Relaxed structures from a DFT study of these cases:
- Cu on Ga's site with added H near the interface of amorphous SiO2 on amorphous InGaZnO4
- Cu on Ga's site near the interface of amorphous SiO2 on amorphous InGaZnO4

They can include metastable forms and reference structures, such as a clean host or a free molecule. Learned potentials proposed many of the starting structures, and made any amorphous part.

A periodic cell (CuGa19HIn20O150Si35Zn20, net moment 1 μB), relaxed in r2SCAN:
246
Lattice="11 0 0 0 11 0 0 0 26.3236" pbc="T T T"
O 6.865 4.524 0.038
Si 9.253 10.061 0.093
O 7.561 9.956 0.185
O 9.698 0.547 0.333
O 6.655 1.88 0.328
O 4.612 10.281 0.263
O 4.59 3.783 0.536
Zn 0.493 5.763 0.54
O 1.537 7.474 0.534
Zn 8.786 2.138 0.613
Ga 6.228 0.164 0.707
O 2.108 2.518 0.705
O 1.935 10.427 0.805
In 5.413 5.788 0.957
O 9.605 5.986 1.035
O 6.758 7.382 1.153
O 9.97 9.069 1.186
Ga 0.873 8.799 1.886
Zn 2.982 3.904 1.959
In 8.746 7.527 2.004
In 1.834 1.059 2.195
O 9.017 3.203 2.174
O 1.082 4.774 2.183
Zn 4.536 9.477 2.494
O 6.077 10.866 2.483
O 4.331 5.437 2.706
Ga 10.639 3.693 2.848
O 2.6 8.515 2.808
O 6.037 2.921 3.103
O 10.858 7.574 3.131
O 0.684 10.311 3.175
O 3.486 10.984 3.239
O 0.422 2.098 3.33
O 3.154 2.564 3.393
Zn 7.914 2.547 3.6
Zn 3.608 7.055 3.651
O 8.148 8.559 3.722
Ga 5.602 4.546 3.807
In 5.044 1.276 3.913
Zn 0.756 5.99 3.868
Zn 7.379 10.321 3.853
O 7.075 5.659 4.044
O 5.068 8.32 4.03
Ga 2.245 9.916 4.133
O 8.564 0.781 4.305
O 10.264 4.712 4.395
In 10.653 0.636 4.663
Zn 6.696 7.46 4.661
O 2.394 6.245 4.918
In 9.931 8.311 4.895
Ga 2.607 2.253 5.146
O 6.092 10.919 5.236
O 1.813 0.594 5.353
O 7.359 3.076 5.475
O 4.837 4.688 5.482
In 8.207 5.025 5.749
O 2.74 9.064 5.678
O 4.337 1.985 5.846
Zn 4.938 9.434 5.807
O 10.671 9.907 5.916
O 1.885 3.658 6.102
Zn 10.917 3.839 6.054
O 0.173 7.077 6.127
O 8.489 7.217 6.106
O 10.184 2.023 6.165
Ga 3.16 5.015 6.207
In 7.908 1.17 6.445
Ga 1.881 7.615 6.47
Ga 5.672 3.446 6.685
O 6.014 7.917 6.68
O 9.689 4.856 7.246
In 2.05 10.554 7.231
O 8.159 10.241 7.298
O 3.013 6.443 7.411
Ga 7.63 8.476 7.446
O 6.894 4.67 7.537
Ga 4.646 0.979 7.647
O 6.211 1.876 7.612
Ga 10.075 6.666 7.586
O 4.278 10.161 7.594
Zn 4.798 7.078 7.832
O 4.05 4.04 7.888
Zn 10.04 9.895 7.87
O 2.875 1.373 8.047
Zn 10.728 1.867 8.005
O 1.546 8.668 8.126
O 0.458 0.143 8.44
O 8.768 2.049 8.434
O 9.152 8.025 8.496
Ga 2.579 3.076 8.572
O 0.771 3.329 8.763
Ga 7.87 3.671 8.781
O 0.326 6.212 8.9
O 6.681 8.666 9.412
In 2.08 7.111 9.511
O 4.123 7.722 9.507
Ga 10.767 4.629 9.596
H 6.376 7.765 9.662
O 4.906 0.676 9.759
Zn 4.869 4.337 9.757
In 4.59 9.655 9.784
Zn 9.141 0.934 9.998
O 6.503 3.281 9.985
O 8.971 4.557 9.997
Zn 0.884 9.864 10.096
O 9.959 10.167 10.185
O 3.27 3.121 10.33
O 5.873 5.967 10.379
Ga 6.285 1.607 10.578
In 8.471 8.891 10.655
O 3.051 5.726 10.779
O 2.738 10.274 10.876
O 7.559 0.413 10.963
Cu 7.566 5.985 11.092
O 1.236 8.163 11.2
In 3.305 1.236 11.268
O 9.926 2.189 11.259
O 0.292 4.807 11.389
Ga 4.516 6.677 11.418
Zn 2.12 4.132 11.599
O 9.06 7.048 11.576
O 4.666 8.483 12.035
O 5.263 1.983 12.095
O 1.563 1.913 12.201
In 9.325 3.929 12.198
In 0.186 6.742 12.371
Ga 10.865 1.335 12.538
O 7.5 9.194 12.507
O 7.52 4.84 12.601
In 2.656 8.979 12.815
Zn 7.935 0.268 12.904
O 4.579 5.735 13.145
O 9.925 10.843 13.101
O 2.176 6.879 13.443
Zn 8.463 7.723 13.43
Ga 5.816 9.093 13.492
O 3.564 0.839 13.556
Si 5.123 1.306 13.604
O 2.497 4.213 13.565
O 6.094 -0.001 13.66
O 8.348 2.165 13.731
O 10.122 5.375 13.658
O 10.335 8.233 13.65
O 1.261 10.095 13.82
In 6.07 4.253 13.896
Si 3.135 5.669 13.968
O 10.87 2.425 14.104
Si 10.72 9.743 14.065
In 2.113 2.254 14.274
O 6.753 7.745 14.468
O 4.128 9.145 14.54
O 5.343 2.516 14.622
Si 9.424 2.433 14.919
Si 9.759 5.352 15.234
O 9.129 3.898 15.551
O 6.34 5.305 15.585
O 3.431 5.721 15.554
O 8.69 6.534 15.576
O 10.138 9.93 15.568
Si 7.051 6.709 15.709
O 0.106 5.556 16.093
Si 4.066 9.691 16.086
O 9.554 1.421 16.153
O 1.99 2.082 16.237
O 5.342 10.658 16.289
O 2.751 10.542 16.491
Si 9.407 10.888 16.635
O 7.826 10.614 16.712
O 4.394 3.723 17.012
Si 3.619 5.13 17.054
O 6.664 7.405 17.112
O 4.236 8.483 17.143
Si 6.45 0.183 17.327
Si 2.492 0.965 17.262
O 6.333 1.802 17.405
Si 0.591 5.449 17.624
O 2.128 4.952 17.681
Si 4.986 2.549 17.941
Si 5.266 7.512 17.923
O 4.485 6.104 18.019
O 3.845 1.407 18.052
O 10.054 10.65 18.087
O 0.486 6.942 18.26
O 1.392 0.78 18.422
O 10.614 4.46 18.457
O 6.278 10.607 18.832
Si 10.934 0.604 19.05
O 10.101 1.983 19.196
O 5.354 3.164 19.394
O 5.7 8.092 19.382
O 2.493 8.044 19.618
Si 10.356 3.48 19.718
Si 1.041 7.326 19.718
Si 5.742 9.615 19.975
O 3.107 4.056 20.441
O 4.201 9.92 20.377
O 0.048 8.333 20.502
O 0.118 10.958 20.51
O 9.104 3.99 20.63
O 1.209 5.966 20.564
O 0.658 3.427 20.672
Si 4.688 3.87 20.666
O 5.279 5.363 20.895
Si 3.21 8.762 20.889
Si 1.726 4.542 21.096
O 6.582 9.773 21.339
Si 0.487 9.65 21.358
O 2.055 9.499 21.74
O 3.946 7.602 21.765
O 4.929 2.976 21.989
Si 4.959 6.39 22.101
Si 8.785 3.903 22.214
O 7.511 2.958 22.487
O 6.385 7.001 22.499
O 1.87 4.714 22.693
O 8.82 8.004 22.815
O 10.739 9.761 22.762
O 8.465 5.373 22.858
Si 6.651 10.353 22.865
O 5.99 0.825 22.967
Si 6.066 2.427 22.992
O 10.113 3.399 22.986
Si 7.811 6.814 23.188
O 8.242 10.563 23.151
O 4.333 5.513 23.337
Si 9.338 9.418 23.432
Si 2.884 5.017 23.902
O 5.983 9.385 23.958
O 5.743 2.978 24.483
Si 10.521 3.411 24.558
O 0.687 2.316 24.798
O 2.932 3.632 24.751
O 2.37 6.292 24.782
O 7.596 6.824 24.81
O 9.586 9.31 25.016
O 10.876 4.902 25.149
O 2.811 9.055 25.11
O 2.941 0.878 25.151
O 9.093 3.155 25.323
Si 2.191 2.332 25.418
In 8.7 5.233 25.714
Si 2.753 7.545 25.746
In 6.263 8.36 25.671
Si 3.058 10.444 25.949
Si 5.899 3.227 26.073
O 4.316 7.281 26.237

A periodic cell (CuGa19HIn20O150Si35Zn20, net moment 1 μB), relaxed in r2SCAN:
246
Lattice="11 0 0 0 11 0 0 0 26.3236" pbc="T T T"
Si 9.303 10.063 0.09
O 4.723 10.278 0.115
O 7.611 9.964 0.168
O 9.759 0.543 0.354
O 6.713 1.881 0.35
O 4.635 3.757 0.537
O 1.574 7.467 0.518
Zn 8.835 2.133 0.605
Zn 0.492 5.765 0.564
Ga 6.277 0.159 0.715
O 2.155 2.499 0.705
O 2.057 10.411 0.798
In 5.442 5.785 0.919
O 9.591 5.996 0.989
O 6.724 7.422 1.144
O 10.008 9.055 1.173
In 8.718 7.538 1.944
Ga 0.945 8.752 1.89
Zn 3.023 3.893 1.953
In 1.903 1.02 2.182
O 9.088 3.178 2.178
O 1.115 4.752 2.179
O 6.097 10.809 2.481
Zn 4.635 9.41 2.647
O 4.375 5.406 2.677
O 2.701 8.482 2.833
Ga 10.711 3.648 2.853
O 6.074 2.872 3.095
O 10.946 7.519 3.066
O 0.759 10.278 3.153
O 3.535 10.96 3.268
O 0.513 2.065 3.359
O 3.198 2.553 3.397
Zn 7.948 2.5 3.559
Zn 3.708 7.009 3.673
O 8.186 8.544 3.69
Ga 5.655 4.52 3.771
In 5.08 1.252 3.929
Zn 0.81 5.964 3.904
Zn 7.412 10.29 3.881
O 7.117 5.613 4.004
O 5.182 8.227 4.146
Ga 2.294 9.891 4.156
O 8.599 0.763 4.28
O 10.347 4.631 4.42
In 10.681 0.605 4.648
Zn 6.857 7.4 4.807
In 9.985 8.246 4.801
O 2.483 6.18 4.909
Ga 2.6 2.232 5.12
O 6.116 10.897 5.249
O 1.83 0.569 5.403
O 7.4 3.037 5.457
O 4.885 4.608 5.452
In 8.329 4.927 5.671
O 2.844 9.065 5.691
O 10.688 9.856 5.817
O 4.312 1.927 5.852
O 8.649 7.005 5.929
Zn 5.013 9.373 5.872
O 0.283 7.046 6.017
Zn 10.995 3.784 6.094
O 10.218 1.978 6.184
O 1.967 3.615 6.201
Ga 3.252 5.011 6.225
In 7.961 1.2 6.446
Ga 1.977 7.586 6.444
Ga 5.744 3.464 6.696
O 6.167 7.941 6.813
O 9.783 4.805 7.279
O 8.224 10.361 7.342
In 2.116 10.538 7.287
O 3.167 6.467 7.395
Ga 10.046 6.7 7.408
Ga 4.652 1.004 7.537
O 6.958 4.664 7.514
O 6.22 1.879 7.613
Zn 10.104 9.813 7.722
O 4.362 10.191 7.661
Ga 7.518 8.734 7.83
O 4.111 4.02 7.891
Zn 10.724 1.811 8.046
Zn 4.972 7.033 7.986
O 1.558 8.654 8.03
O 2.923 1.344 8.201
O 9.212 8.093 8.342
O 0.43 0.069 8.444
O 8.79 2.061 8.47
Ga 2.576 3.115 8.486
O 0.357 6.275 8.732
O 0.768 3.295 8.788
Ga 7.872 3.671 8.793
Ga 10.72 4.714 9.37
In 2.045 7.184 9.466
O 4.108 7.783 9.532
O 6.734 8.883 9.527
Zn 4.895 4.217 9.8
In 4.76 9.688 9.848
O 8.958 4.651 9.927
Zn 9.017 0.914 10.008
O 6.546 3.219 9.998
O 4.878 0.723 10.071
Zn 0.762 9.886 10.126
O 3.223 3.186 10.317
O 5.778 5.846 10.415
O 9.911 10.242 10.426
Ga 6.304 1.628 10.787
O 2.936 5.851 10.82
O 2.636 10.223 10.776
In 8.31 9.065 10.884
In 3.025 1.219 11.016
O 7.514 0.327 11.122
O 0.245 4.93 11.235
Cu 7.424 6.009 11.195
Ga 4.454 6.803 11.241
O 1.152 8.187 11.167
O 9.593 2.196 11.393
Zn 2.045 4.234 11.506
O 8.917 7.101 11.641
In 9.401 4.127 12.027
O 4.619 8.554 12.013
O 1.345 1.954 12.082
In 0.116 6.828 12.339
O 5.669 2.273 12.406
Ga 10.684 1.337 12.53
O 7.568 4.795 12.693
In 2.566 9.04 12.736
O 7.474 9.181 12.842
Zn 7.811 0.252 13.11
O 3.479 0.955 13.148
O 4.47 5.962 13.16
O 9.79 10.907 13.276
O 2.449 4.288 13.475
O 2.041 6.954 13.484
Zn 8.423 7.64 13.537
Ga 5.686 9.081 13.528
Si 5 1.319 13.583
O 10.204 5.391 13.647
O 5.894 10.97 13.622
H 5.173 6.437 13.691
O 10.298 8.283 13.694
O 1.19 10.187 13.755
Si 2.998 5.741 13.974
O 8.097 2.054 14.146
In 2.056 2.294 14.103
O 10.729 2.471 14.071
In 6.537 3.595 14.067
Si 10.678 9.788 14.124
O 6.29 7.432 14.342
O 3.995 9.184 14.521
O 5.024 2.334 14.81
Si 9.406 2.44 15.04
Si 9.7 5.398 15.173
O 8.497 6.531 15.313
O 6.284 5.029 15.481
O 3.345 5.744 15.549
O 9.087 3.951 15.561
Si 6.835 6.501 15.574
O 10.211 9.959 15.675
O 1.988 2.087 16.063
O 10.927 5.717 16.149
Si 3.995 9.686 16.079
O 9.694 1.479 16.292
O 5.328 10.575 16.287
O 2.694 10.553 16.469
O 7.832 10.713 16.62
Si 9.429 10.929 16.698
O 4.297 3.746 17.043
O 6.521 7.215 16.985
Si 3.496 5.128 17.05
O 4.153 8.451 17.102
Si 2.421 1.012 17.162
Si 6.432 0.194 17.275
O 6.259 1.808 17.351
O 1.989 4.935 17.627
Si 0.476 5.502 17.648
Si 4.911 2.543 17.91
Si 5.181 7.47 17.87
O 3.757 1.415 18
O 4.336 6.106 18.036
O 9.951 10.665 18.198
O 1.256 0.901 18.267
O 0.457 6.98 18.311
O 10.509 4.497 18.473
O 6.322 10.615 18.785
Si 10.896 0.656 19.068
O 10.034 2.011 19.282
O 5.726 8.091 19.271
O 5.321 3.113 19.374
O 2.516 8.063 19.62
Si 1.062 7.356 19.748
Si 10.306 3.523 19.752
Si 5.787 9.6 19.909
O 4.253 9.912 20.338
O 3.101 4.038 20.42
O 0.256 0.009 20.494
O 0.088 8.379 20.531
Si 4.683 3.845 20.647
O 1.243 5.993 20.584
O 0.642 3.47 20.652
O 9.086 4.064 20.688
O 5.278 5.34 20.857
Si 3.262 8.769 20.883
Si 1.736 4.55 21.09
O 6.644 9.734 21.265
Si 0.559 9.696 21.366
O 4.012 7.603 21.734
O 2.123 9.512 21.753
O 4.939 2.97 21.98
Si 5.001 6.369 22.073
Si 8.798 3.918 22.274
O 6.451 6.946 22.438
O 7.517 2.979 22.52
O 1.897 4.688 22.685
O 8.875 8.002 22.818
O 10.78 9.812 22.75
Si 6.693 10.327 22.793
O 6.021 0.798 22.875
Si 6.073 2.398 22.977
O 10.141 3.384 22.994
O 8.511 5.368 22.995
O 8.277 10.56 23.099
Si 7.839 6.84 23.214
O 4.362 5.508 23.314
Si 9.383 9.434 23.415
Si 2.911 5.02 23.888
O 6.034 9.339 23.867
O 5.737 2.886 24.486
Si 10.564 3.404 24.567
O 2.384 6.31 24.731
O 0.731 2.311 24.798
O 2.962 3.65 24.761
O 7.588 6.887 24.824
O 9.639 9.345 24.996
O 2.985 0.885 25.124
O 2.845 9.055 25.075
O 10.918 4.896 25.15
O 9.132 3.149 25.322
Si 2.236 2.332 25.415
In 8.722 5.244 25.646
Si 2.775 7.546 25.712
In 6.224 8.421 25.66
Si 3.137 10.443 25.906
Si 5.934 3.202 26.061
O 4.332 7.264 26.194
O 6.882 4.526 26.285

A periodic cell (CuGa19HIn20O150Si35Zn20, charge +3), relaxed in HSE06:
246
Lattice="11 0 0 0 11 0 0 0 26.3236" pbc="T T T"
O 4.774 10.297 0.042
Si 9.349 10.08 0.068
O 7.659 9.951 0.207
O 9.812 0.54 0.403
O 6.745 1.887 0.424
Zn 8.896 2.139 0.463
Zn 0.451 5.812 0.537
O 1.585 7.487 0.508
O 4.67 3.737 0.575
Ga 6.301 0.142 0.719
O 2.158 2.485 0.712
O 2.148 10.408 0.821
In 5.402 5.79 0.887
O 9.542 6.064 0.942
O 6.6 7.486 1.119
O 10.055 9.046 1.135
In 8.599 7.638 1.734
Ga 0.955 8.741 1.848
Zn 3.032 3.855 1.931
O 9.156 3.216 2.061
In 1.928 0.992 2.177
O 1.107 4.74 2.16
O 6.065 10.79 2.5
O 4.349 5.409 2.685
Zn 4.644 9.383 2.694
Ga 10.759 3.6 2.806
O 2.809 8.45 2.829
O 0.089 7.5 3.084
O 0.773 10.246 3.123
Zn 7.907 2.46 3.237
O 6.056 2.816 3.252
O 0.525 2.027 3.361
O 3.185 2.551 3.444
O 3.526 10.943 3.373
O 8.206 8.572 3.539
Ga 5.564 4.488 3.787
O 7.052 5.56 3.838
Zn 0.886 5.9 3.835
Zn 3.717 6.984 3.76
Zn 7.502 10.337 3.795
In 5.058 1.194 4.025
Ga 2.273 9.8 4.111
O 8.568 0.919 4.188
O 5.194 8.236 4.319
O 10.408 4.507 4.451
In 10.631 0.616 4.616
Zn 6.923 7.392 4.605
In 9.978 8.138 4.701
O 2.457 6.129 4.995
Ga 2.518 2.172 5.121
In 8.464 4.937 5.274
O 6.306 10.95 5.313
O 1.673 0.561 5.434
O 4.819 4.581 5.486
O 8.567 6.962 5.734
O 2.57 9.03 5.706
O 10.217 9.887 5.662
O 7.318 3.234 5.758
O 4.194 1.797 5.901
Zn 5.252 9.366 5.98
O 0.245 7.075 6.101
In 7.897 1.223 6.347
O 10.045 1.812 6.34
O 1.849 3.518 6.295
Zn 10.831 3.603 6.256
Ga 3.178 4.925 6.285
Ga 1.978 7.502 6.509
Ga 5.73 3.573 6.781
O 6.25 8.059 7.126
O 9.47 4.789 7.203
In 2.025 10.477 7.231
O 3.262 6.434 7.436
Ga 10.108 6.554 7.457
Zn 9.975 9.872 7.548
O 4.264 10.143 7.533
Ga 4.51 0.974 7.605
O 6.095 1.888 7.663
O 8.059 10.544 7.813
O 3.928 3.88 7.863
O 6.414 4.921 7.97
Zn 5.268 6.631 7.967
Ga 7.633 8.743 8.061
O 9.37 8.065 8.248
O 1.739 8.588 8.225
O 2.78 1.223 8.317
Zn 10.338 1.645 8.339
Ga 2.33 3.011 8.389
O 0.323 10.936 8.386
O 8.464 2.284 8.546
Ga 7.976 4.108 8.713
O 0.517 6.077 8.717
O 0.533 3.195 8.838
Ga 6.874 1.48 9.402
In 2.333 6.951 9.429
O 4.537 7.572 9.64
In 4.656 9.581 9.635
O 5.136 0.58 9.691
Zn 4.823 4.063 9.709
Ga 10.761 4.69 9.669
O 8.989 5.108 9.833
O 7.246 8.603 9.936
Zn 0.932 9.696 9.958
O 6.59 3.275 10.11
H 9.777 7.72 10.084
O 3.136 3.073 10.21
O 3.513 5.568 10.63
O 2.832 10.13 10.689
In 3.087 1.138 10.784
Cu 7.824 6.991 10.767
O 10.393 10.603 10.827
O 7.596 0.778 10.975
O 9.496 7.705 11.027
O 6.375 5.979 11.072
O 1.466 8.04 11.128
In 8.479 9.914 11.097
O 0.558 5.044 11.341
O 9.645 2.697 11.513
Zn 2.351 4.226 11.538
Ga 4.62 6.761 11.535
Ga 10.579 1.125 11.864
In 7.629 2.703 11.923
O 1.297 1.762 11.955
O 7.32 5.675 12
O 4.727 8.518 12.152
In 0.217 6.95 12.383
Zn 10.589 3.967 12.652
In 2.696 9.094 12.735
O 3.638 1.012 12.804
O 5.755 2.745 12.82
O 7.621 9.421 12.949
O 4.439 5.781 13.209
O 9.868 0.14 13.36
Si 5.003 1.458 13.545
O 2.393 4.226 13.504
O 2.08 6.973 13.539
O 10.049 5.649 13.609
O 10.389 8.501 13.593
Ga 5.746 9.208 13.612
O 5.959 0.158 13.664
O 1.338 10.311 13.734
Zn 7.894 0.273 13.935
In 1.947 1.965 13.982
O 8.226 2.198 14.034
Si 2.972 5.702 13.957
O 10.874 2.739 14.105
Zn 8.566 8.187 14.118
Si 10.807 9.998 14.087
In 5.205 4.063 14.542
O 4.034 9.317 14.517
O 6.619 7.915 14.702
O 4.47 2.205 14.875
Si 9.507 2.616 14.973
O 6.673 5.212 15.062
Si 9.753 5.524 15.208
O 3.459 5.569 15.523
O 9.155 4.082 15.565
Si 6.982 6.639 15.647
O 8.663 6.724 15.555
O 10.262 10.039 15.629
O 1.876 1.864 15.952
O 0.078 5.748 16.079
Si 4.052 9.682 16.117
O 9.743 1.58 16.178
O 5.375 10.586 16.297
O 7.873 10.85 16.387
Si 9.488 0.059 16.632
O 2.753 10.469 16.616
O 4.518 3.837 16.988
O 4.301 8.365 16.989
Si 3.491 5.098 17.106
O 6.506 6.892 17.145
Si 6.499 0.21 17.243
Si 2.395 0.972 17.163
O 6.269 1.811 17.349
O 1.995 4.774 17.577
Si 0.532 5.493 17.615
O 3.711 1.54 17.937
Si 4.944 2.559 17.936
Si 5.182 7.401 17.93
O 4.194 6.13 18.11
O 9.895 10.779 18.143
O 0.651 6.969 18.248
O 1.256 0.886 18.293
O 10.485 4.58 18.431
O 6.51 10.555 18.709
Si 10.868 0.714 19.07
O 10.04 2.09 19.236
O 5.754 8.099 19.266
O 5.322 3.136 19.386
O 2.629 8.146 19.564
Si 10.283 3.604 19.719
Si 1.206 7.386 19.7
Si 5.886 9.616 19.877
O 4.36 9.992 20.267
O 0.194 8.393 20.448
O 0.147 0.025 20.483
O 3.101 3.946 20.451
O 1.422 6.04 20.547
O 0.62 3.566 20.602
Si 4.685 3.858 20.68
O 9.068 4.127 20.665
O 5.201 5.387 20.833
Si 3.338 8.877 20.833
Si 1.762 4.566 21.081
O 6.735 9.761 21.223
Si 0.593 9.718 21.309
O 2.179 9.651 21.64
O 4.059 7.716 21.718
O 5.003 3.017 22.011
Si 4.978 6.427 22.053
Si 8.821 3.967 22.258
O 6.452 6.936 22.421
O 7.566 3.009 22.532
O 1.88 4.685 22.68
O 10.851 9.737 22.717
Si 6.779 10.361 22.75
O 6.091 0.821 22.837
O 8.874 8.019 22.822
O 10.188 3.449 22.943
Si 6.134 2.414 22.987
O 8.522 5.397 23.015
O 8.361 10.594 23.046
Si 7.832 6.867 23.209
O 4.317 5.576 23.288
Si 9.434 9.444 23.381
O 6.122 9.372 23.82
Si 2.887 5.052 23.875
O 5.797 2.852 24.517
Si 10.584 3.451 24.515
O 2.333 6.339 24.706
O 0.737 2.357 24.797
O 2.964 3.698 24.784
O 7.566 6.91 24.821
O 9.677 9.399 24.968
O 2.984 0.911 25.123
O 10.898 4.926 25.149
O 2.852 9.08 25.061
O 9.129 3.181 25.229
Si 2.241 2.36 25.409
In 8.709 5.256 25.594
In 6.168 8.444 25.593
Si 2.761 7.565 25.674
Si 3.172 10.465 25.879
Si 5.969 3.197 26.084
O 4.314 7.248 26.132
O 6.889 4.54 26.311

A periodic cell (CuGa19HIn20O150Si35Zn20, charge +2, net moment 1 μB), relaxed in HSE06:
246
Lattice="11 0 0 0 11 0 0 0 26.3236" pbc="T T T"
O 6.868 4.54 0.033
Si 9.315 10.068 0.087
O 4.725 10.295 0.093
O 7.62 9.938 0.18
O 9.75 0.533 0.441
O 6.71 1.884 0.416
Zn 8.859 2.147 0.53
O 1.564 7.47 0.519
O 4.637 3.74 0.587
Zn 0.42 5.805 0.586
Ga 6.281 0.139 0.715
O 2.15 2.467 0.737
O 2.094 10.387 0.83
In 5.376 5.792 0.901
O 9.509 6.051 0.991
O 6.58 7.487 1.138
O 10.005 9.035 1.166
In 8.569 7.621 1.802
Ga 0.975 8.732 1.867
Zn 3.033 3.836 1.96
O 9.138 3.202 2.141
In 1.934 0.974 2.201
O 1.102 4.718 2.187
O 6.095 10.785 2.498
O 4.366 5.395 2.702
Zn 4.669 9.367 2.681
Ga 10.763 3.576 2.85
O 2.809 8.442 2.832
O 0.105 7.466 3.073
O 6.076 2.815 3.241
O 0.792 10.221 3.154
O 3.55 10.932 3.348
O 0.523 1.994 3.367
Zn 7.926 2.42 3.353
O 3.198 2.531 3.471
O 8.212 8.522 3.637
Ga 5.598 4.489 3.796
Zn 3.747 6.985 3.762
Zn 7.487 10.289 3.82
O 7.057 5.594 3.941
Zn 0.912 5.884 3.869
In 5.079 1.187 4.022
Ga 2.31 9.799 4.134
O 8.606 0.839 4.228
O 5.211 8.231 4.283
O 10.438 4.484 4.502
In 10.681 0.587 4.656
In 10.039 8.126 4.703
Zn 6.927 7.396 4.814
O 2.502 6.114 4.992
Ga 2.594 2.153 5.173
In 8.487 4.894 5.306
O 6.281 10.917 5.296
O 1.757 0.531 5.443
O 4.824 4.526 5.476
O 7.355 3.168 5.71
O 2.715 9.015 5.713
O 10.433 9.823 5.692
O 8.719 6.9 5.809
O 4.275 1.79 5.944
Zn 5.167 9.356 5.955
O 0.318 7.042 6.091
In 7.93 1.185 6.349
O 10.098 1.801 6.344
O 1.9 3.503 6.312
Zn 10.886 3.583 6.306
Ga 3.212 4.914 6.295
Ga 2.034 7.501 6.513
Ga 5.729 3.503 6.762
O 6.332 7.981 6.923
O 9.481 4.745 7.274
In 2.124 10.452 7.26
O 3.3 6.415 7.437
Ga 10.096 6.571 7.401
Zn 10.07 9.82 7.565
O 4.366 10.097 7.622
O 8.183 10.52 7.644
Ga 4.594 0.927 7.69
O 6.178 1.845 7.668
O 6.52 4.936 7.792
O 3.987 3.865 7.887
Zn 5.34 6.618 7.937
Ga 7.602 8.788 7.966
O 1.772 8.56 8.198
O 2.843 1.204 8.309
Zn 10.389 1.603 8.338
O 9.329 8.058 8.252
Ga 2.386 2.978 8.417
O 0.408 10.921 8.383
O 8.528 2.247 8.57
Ga 8.01 4.076 8.589
O 0.484 6.1 8.719
O 0.568 3.201 8.799
In 2.383 6.945 9.427
Ga 6.913 1.498 9.475
O 4.632 7.497 9.613
O 5.195 0.626 9.741
Ga 10.794 4.679 9.661
O 7.021 8.933 9.742
Zn 4.817 4.055 9.76
In 4.888 9.538 9.79
O 8.953 5.019 9.899
O 6.625 3.334 9.954
H 9.814 7.733 9.951
Zn 1.016 9.714 9.986
O 3.145 3.04 10.23
O 3.546 5.542 10.617
Cu 8.092 6.519 10.731
O 2.947 10.123 10.743
O 10.39 10.582 10.736
In 3.173 1.128 10.896
O 9.537 7.667 10.894
In 8.486 9.822 10.926
O 7.738 0.838 11.053
O 1.507 8.053 11.088
O 0.583 5.075 11.31
O 6.475 5.779 11.297
O 9.75 2.784 11.412
Zn 2.376 4.241 11.537
Ga 4.756 6.69 11.493
Ga 10.566 1.141 11.732
In 7.717 3.017 11.774
O 1.295 1.732 11.917
O 4.775 8.479 12.107
In 0.233 6.984 12.343
O 5.73 2.633 12.449
O 7.093 5.085 12.421
Zn 10.678 3.987 12.663
In 2.719 9.039 12.757
O 7.607 9.401 12.784
O 3.604 1.13 12.966
O 9.878 0.211 13.248
O 4.414 5.77 13.194
Zn 7.854 0.43 13.277
Si 5.081 1.546 13.513
O 2.321 4.243 13.483
O 2.092 6.97 13.491
O 10.344 8.543 13.476
O 5.946 0.165 13.566
O 10.091 5.674 13.59
Ga 5.766 9.242 13.564
O 1.314 10.291 13.7
O 8.181 2.316 13.844
In 1.881 2.007 13.96
In 5.659 4.22 14.026
Si 2.957 5.683 13.983
Si 10.761 10.036 13.993
O 10.838 2.753 14.117
Zn 8.546 8.284 14.094
O 4.048 9.314 14.493
O 6.644 7.969 14.656
O 4.939 2.465 14.81
Si 9.409 2.636 14.886
Si 9.725 5.542 15.178
O 9.052 4.113 15.465
O 6.401 5.343 15.455
O 3.319 5.661 15.548
O 8.641 6.747 15.501
O 10.125 10.05 15.503
Si 6.97 6.773 15.727
O 2.064 1.99 15.918
O 9.571 1.573 16.075
O 0.022 5.713 16.099
Si 4.032 9.736 16.087
O 5.325 10.676 16.262
O 2.704 10.52 16.535
Si 9.396 0.048 16.574
O 7.811 10.759 16.57
O 4.259 8.463 17.03
Si 2.447 1.03 17.127
O 4.391 3.812 17.067
Si 3.493 5.133 17.082
O 6.612 7.26 17.206
Si 6.43 0.235 17.286
O 6.283 1.842 17.402
O 1.997 4.886 17.649
Si 0.502 5.502 17.633
Si 4.934 2.58 17.947
Si 5.183 7.503 17.941
O 3.765 1.471 17.965
O 4.295 6.165 18.032
O 9.993 10.782 18.03
O 1.265 1.022 18.215
O 0.521 6.983 18.279
O 10.481 4.547 18.446
O 6.31 10.594 18.761
Si 10.902 0.726 18.988
O 10.018 2.06 19.23
O 5.306 3.127 19.424
O 5.626 8.131 19.363
O 2.526 8.118 19.621
Si 10.27 3.568 19.724
Si 1.09 7.373 19.732
Si 5.751 9.655 19.942
O 0.222 0.003 20.38
O 4.23 9.994 20.386
O 3.072 3.997 20.456
O 0.08 8.376 20.49
O 0.598 3.518 20.629
O 1.293 6.02 20.576
Si 4.655 3.869 20.685
O 9.053 4.088 20.675
O 5.195 5.388 20.862
Si 3.238 8.832 20.899
Si 1.714 4.559 21.091
Si 0.515 9.72 21.298
O 6.637 9.81 21.272
O 2.069 9.565 21.732
O 3.975 7.671 21.77
O 4.945 3.034 22.033
Si 4.942 6.415 22.082
Si 8.786 3.956 22.264
O 7.521 3.007 22.544
O 6.403 6.959 22.462
O 1.851 4.675 22.693
O 10.707 9.866 22.662
O 8.826 8.04 22.849
Si 6.662 10.376 22.805
O 5.998 0.844 22.906
Si 6.078 2.439 23.006
O 10.138 3.441 22.985
O 8.488 5.403 22.991
Si 7.8 6.865 23.216
O 8.234 10.596 23.154
O 4.3 5.548 23.318
Si 9.358 9.477 23.404
Si 2.861 5.032 23.886
O 5.98 9.38 23.856
O 5.764 2.906 24.532
Si 10.541 3.449 24.554
O 2.31 6.322 24.718
O 0.694 2.355 24.841
O 2.927 3.679 24.799
O 7.546 6.899 24.833
O 9.684 9.413 24.98
O 2.94 0.892 25.14
O 2.824 9.065 25.077
O 10.859 4.929 25.181
O 9.096 3.182 25.285
Si 2.208 2.346 25.433
In 8.682 5.262 25.631
In 6.146 8.431 25.607
Si 2.736 7.548 25.682
Si 3.134 10.449 25.899
Si 5.941 3.205 26.103
O 4.29 7.239 26.144
